When substrate-free 1L 2H-MoS₂ with one Na adatom is calculated with r2SCAN+rVV10 (remark: depends on the cell's size; not checked against measurements), the formation energy when neutral (from bcc Na) is -0.47 eV.